When C54 titanium digermanide(010) [#70] (4.3 Å slab) is calculated with PBEsol, the vacuum work function is 4.67 eV. When CuZn2Al(100) [#139] (7.5 Å slab) is calculated with r2SCAN, the vacuum work function is 4.46 eV. We ran r2SCAN on PtNi4Cu4(100) [#139] (15.2 Å slab) (remark: doubtful) and found that its vacuum work function is 4.30 eV. When PtNiSb4(110) [#10] (9.5 Å slab) is calculated with PBEsol, the vacuum work function is 4.61 eV. We ran LDA on a (001) film of Y3Cu2Zn4 (thickness ≈ 8 Å, indices referred to the ordered cell, Sc substituted for the outermost Y) and found that its vacuum work function is 3.94 eV. When a sheet of MoVTe4 [Cm] (3 layers) is calculated with r2SCAN+D3(BJ) (remark: doubtful), the vacuum work function is 4.90 eV. When LaFe2Si(11-20) [#166] (8.1 Å slab) is calculated with optPBE-vdW, the vacuum work function is 3.81 eV. We ran HSE06 on the (0001) surface of Fe2Co3 [R-3m] (8.1 Å film) and found that its vacuum work function is 3.89 eV.